First-principles data

- KNbSe3 (R-3, rhombohedral): r2SCAN+D3(BJ) lowest optical-branch frequency at the BZ center (negative for an imaginary mode) 51.60 1/cm
- InMoO4F (C2/m, monoclinic), at p = 1.5 GPa: DFT (r2SCAN) lowest optical-branch frequency at the BZ center (negative for an imaginary mode) 27.52 1/cm, mean clamped-ion dielectric constant 3.110, static refractive index n(0) averaged over directions 1.764
- ordered CuIn0.5Al0.5SSe (P1, triclinic): hybrid DFT (HSE06) lowest optical-branch frequency at the BZ center (negative for an imaginary mode) 65.93 1/cm
- paramontroseite vanadium(IV) oxide (Pnma, orthorhombic), biaxially strained by -1% in the (001) plane: DFT (PBEsol) lowest optical-branch frequency at the BZ center (negative for an imaginary mode) 69.18 1/cm
- NiIn2 (Fm-3m, cubic), biaxially strained by +1% in the (001) plane: WC lowest optical-branch frequency at the BZ center (negative for an imaginary mode) 144.2 1/cm
- LaRhGa3 (I4mm, tetragonal), keeping the LaRhSi3 lattice: DFT (PBEsol) lowest optical-branch frequency at the BZ center (negative for an imaginary mode) 57.79 1/cm
- LuTaS4 (C2/c, monoclinic), uniaxially strained by +1% along [001]: hybrid DFT (HSE06) lowest optical-branch frequency at the BZ center (negative for an imaginary mode) 69.44 1/cm
- LiSr2PO (P4/mmm): SG4 lowest optical-branch frequency at the BZ center (negative for an imaginary mode) 68.15 1/cm